Computed values

crystal, symmetry, experiment, method, optical refractive index, Δn
NbNaBr3Cl5, "P1, triclinic", -, "r²SCAN, of the electrons alone, at long wavelengths", 2.006, 0.460
CaMg2N2, P-3m1, -, "r²SCAN, of the electrons alone, at long wavelengths", 2.272, 0.094
AgThPO, "P4/nmm, tetragonal", -, "r²SCAN, of the electrons alone", 3.585, 0.622
Hg6K2S7, "P-42_1m, tetragonal", -, "r²SCAN, of the electrons alone", 2.558, 0.105
Sn2TeI2, "P-3m1, trigonal", -, "r²SCAN, of the electrons alone", 3.205, 1.029
BaNaH3, "R-3c, rhombohedral", -, "r²SCAN, of the electrons alone, at long wavelengths", 1.973, 0.026
BAsO4, "P2/c, monoclinic", "BAsO4 (tetragonal, I-4): refractive index 1.68 (at 589 nm)", "r²SCAN, of the electrons alone, at long wavelengths", 1.739, 0.045
BaNdO4B, "Pm, monoclinic", -, "r²SCAN, of the electrons alone, at long wavelengths", 1.870, 0.038
Dy3GaO6, Cmc21, -, "r²SCAN, of the electrons alone, at long wavelengths", 1.971, 0.038
Ar2BiScF6, "Fm-3m, cubic", -, "r²SCAN, of the electrons alone, at long wavelengths", 1.620, 0.000
AcKO2, "P6_3/mmc, hexagonal", -, "PBEsol, of the electrons alone, at long wavelengths", 1.914, 0.199
monoclinic NaSbS2, "C2/c, monoclinic", -, "r²SCAN, of the electrons alone, at long wavelengths", 2.621, 0.583
KNaAl2O7B2, "C2, monoclinic", -, "r²SCAN, of the electrons alone, at long wavelengths", 1.526, 0.072
double perovskite InKCs2F6, -, -, "r²SCAN, of the electrons alone, at long wavelengths", 1.479, 0.000
TaO4Cl, "P2_1, monoclinic", -, "PBE, of the electrons alone, at long wavelengths", 1.968, 0.592
Ba(ClO2)2, Imm2, -, "r²SCAN, of the electrons alone, at long wavelengths", 1.657, 0.270
LuGaF6, P21/c, -, "r²SCAN, of the electrons alone, at long wavelengths", 1.441, 0.003
MoTlCsO4, "I-4, tetragonal", -, "r²SCAN, of the electrons alone, at long wavelengths", 1.729, 0.022
Al2PbS4, "Cccm, orthorhombic", -, "r²SCAN, of the electrons alone, at long wavelengths", 2.437, 0.151
Cu3HoI6, "Pmn2_1, orthorhombic", -, "r²SCAN, of the electrons alone, at long wavelengths", 2.173, 0.244
TlCsI2F4, "R-3m, rhombohedral", -, "r²SCAN, of the electrons alone, at long wavelengths", 1.815, 0.086
ZnTl2F4, "I4/mmm, tetragonal", -, "r²SCAN, of the electrons alone, at long wavelengths", 1.843, 0.011
Y2LiNaO4, "C2, monoclinic", -, "r²SCAN, of the electrons alone, at long wavelengths", 1.872, 0.020
CaB2O4, C2, -, "r²SCAN, of the electrons alone, at long wavelengths", 1.654, 0.146
HgRbGeF7, "Cmcm, orthorhombic", -, "r²SCAN, of the electrons alone, at long wavelengths", 1.454, 0.098
Ag2RaS2, "P-3m1, trigonal", -, "r²SCAN, of the electrons alone", 2.545, 0.043
AgC4N3, "Cmcm, orthorhombic", -, "r²SCAN, of the electrons alone, at long wavelengths", 1.604, 0.357
NaMoO6As, "Pca2_1, orthorhombic", -, "r²SCAN, of the electrons alone, at long wavelengths", 1.819, 0.186
NbScCa2O6, "C2/m, monoclinic", -, "r²SCAN, of the electrons alone, at long wavelengths", 2.127, 0.015
BeB2S4, "Pna2_1, orthorhombic", -, "r²SCAN, of the electrons alone", 2.453, 0.070
LaPbO2Cl, "Cmcm, orthorhombic", -, "r²SCAN, of the electrons alone, at long wavelengths", 2.135, 0.091
NbLi3O4, "I-42m, tetragonal", -, "r²SCAN, of the electrons alone, at long wavelengths", 1.746, 0.012